DFT results

LaPtAl4Ge2 in R-3m
functional: DFT (r2SCAN)
first-neighbor distance r(Pt–Al): 2.52 Å
first-neighbor distance r(Al–Ge): 2.60 Å
first-neighbor distance r(La–Ge): 3.09 Å